Simulation summary

* Na$_2$Lu(CO$_3$)$_2$F (C2/c): r2SCAN shifted to the HSE06 gap refractive index at 32° from [001] at a wavelength of 589 nm 1.55, index of refraction along b at a wavelength of 589 nm 1.60, refractive index at 589 nm in a direction 35° from the a axis 1.62
* Ca2NI (P63/mmc): r2SCAN shifted to the HSE06 gap refractive index for 589 nm light polarised normal to the c axis 2.32, refractive index n in the crystallographic c direction at λ = 589 nm 2.40
* Rb2Mg2HF5 (P4/mmm): r2SCAN shifted to the HSE06 gap refractive index for 589 nm light polarised normal to the c axis 1.51, refractive index n in the crystallographic c direction at λ = 589 nm 1.52
* Y2Br2Cl (C2/m): r2SCAN+rVV10 shifted to the HSE06 gap refractive index at 589 nm in a direction 7° from the a axis 2.02, n(589 nm) nearly ⊥ ab 3.03, index of refraction along b at a wavelength of 589 nm 3.85
* BaLaInSe$_4$ (P2$_1$/m): r2SCAN+rVV10 shifted to the HSE06 gap refractive index at 45° from [001] at a wavelength of 589 nm 2.68, index of refraction along b at a wavelength of 589 nm 2.72, refractive index at 589 nm in a direction 27° from the a axis 2.73
* KGdGeSe$_4$ (P2$_1$): r2SCAN+rVV10 shifted to the HSE06 gap RI (λ = 589 nm, ⊥ ab plane) 2.46, index of refraction along b at a wavelength of 589 nm 2.64, refractive index along the a axis at 589 nm 2.66
* Y2(CN2)NI (Cmmm): r2SCAN shifted to the HSE06 gap refractive index along the a axis at 589 nm 2.32, index of refraction along b at a wavelength of 589 nm 2.47, refractive index n in the crystallographic c direction at λ = 589 nm 2.31
* KBe$_2$B$_3$O$_7$ (C2/c): r2SCAN shifted to the HSE06 gap n(589 nm) nearly ⊥ ab 1.52, index of refraction along b at a wavelength of 589 nm 1.59, refractive index at 589 nm in a direction 9° from the a axis 1.59
* Pb(SCN)Cl (Pnma): r2SCAN shifted to the HSE06 gap+SOC refractive index along the a axis at 589 nm 2.70, index of refraction along b at a wavelength of 589 nm 2.20, refractive index n in the crystallographic c direction at λ = 589 nm 2.35
* 8H-BaMnO$_3$: r2SCAN+U shifted to the HSE06 gap refractive index for 589 nm light polarised normal to the c axis 2.28, refractive index n in the crystallographic c direction at λ = 589 nm 2.48
* C$_3$H$_3$IO$_2$ (Cmce): r2SCAN+rVV10 shifted to the HSE06 gap refractive index along the a axis at 589 nm 1.64, index of refraction along b at a wavelength of 589 nm 2.09, refractive index n in the crystallographic c direction at λ = 589 nm 2.08
* Rb$_2$HgSnBr$_6$ (R$\bar{3}$): r2SCAN+rVV10 shifted to the HSE06 gap refractive index for 589 nm light polarised normal to the c axis 1.53, refractive index n in the crystallographic c direction at λ = 589 nm 1.63
* C$_9$H$_{12}$ClN$_3$O$_3$Zn (P$\bar{1}$): r2SCAN+rVV10 shifted to the HSE06 gap refractive index at 589 nm in a direction 36° from the b axis 1.54, refractive index at 589 nm in a direction 24° from the a axis 1.84, refractive index at 18° from [001] at a wavelength of 589 nm 2.16
* USCl$_3$ (Imma): r2SCAN+rVV10 shifted to the HSE06 gap refractive index along the a axis at 589 nm 2.61, index of refraction along b at a wavelength of 589 nm 2.27, refractive index n in the crystallographic c direction at λ = 589 nm 2.11
* ordered In$_{0.5}$Al$_{0.5}$As (R3m): r2SCAN+rVV10 shifted to the HSE06 gap refractive index for 589 nm light polarised normal to the c axis 3.45, refractive index n in the crystallographic c direction at λ = 589 nm 3.56
* RbBiSnS$_3$ (P2$_1$/m): r2SCAN+rVV10 shifted to the HSE06 gap refractive index at 589 nm in a direction 10° from the a axis 2.96, index of refraction along b at a wavelength of 589 nm 3.08, n(589 nm) nearly ⊥ ab 3.15
* γ-CsPbI$_3$ (Pnma): r2SCAN shifted to the HSE06 gap+SOC refractive index along the a axis at 589 nm 2.90, index of refraction along b at a wavelength of 589 nm 2.99, refractive index n in the crystallographic c direction at λ = 589 nm 2.83 [experiment: CsPbI3 (phase not stated): refractive index = 2.46 (at 435 nm)]
* ErMoO$_4$F (P2$_1$/c): r2SCAN shifted to the HSE06 gap refractive index at 26° from [001] at a wavelength of 589 nm 1.96, refractive index at 589 nm in a direction 49° from the a axis 2.02, index of refraction along b at a wavelength of 589 nm 2.04
* Li$_2$PdRh$_2$O$_6$ (C2/m): r2SCAN shifted to the HSE06 gap RI (λ = 589 nm, ⊥ ab plane) 2.48, refractive index along the a axis at 589 nm 3.37, index of refraction along b at a wavelength of 589 nm 3.52
* Na2CaPaF8 (I-4m2): r2SCAN shifted to the HSE06 gap refractive index for 589 nm light polarised normal to the c axis 1.47, refractive index n in the crystallographic c direction at λ = 589 nm 1.48
* Rb$_2$Ni$_3$PdF$_{12}$ (R$\bar{3}$m): r2SCAN+U shifted to the HSE06 gap refractive index for 589 nm light polarised normal to the c axis 1.84, refractive index n in the crystallographic c direction at λ = 589 nm 1.92
* Ba$_2$Cu$_2$AlF$_{11}$ (P3$_2$): r2SCAN shifted to the HSE06 gap refractive index for 589 nm light polarised normal to the c axis 1.50, refractive index n in the crystallographic c direction at λ = 589 nm 1.49
* RbNa2B6O10Cl (P212121): r2SCAN shifted to the HSE06 gap refractive index along the a axis at 589 nm 1.54, index of refraction along b at a wavelength of 589 nm 1.56, refractive index n in the crystallographic c direction at λ = 589 nm 1.54
* TlCu2AsCl6 (R-3): r2SCAN+rVV10 shifted to the HSE06 gap refractive index for 589 nm light polarised normal to the c axis 2.42, refractive index n in the crystallographic c direction at λ = 589 nm 2.15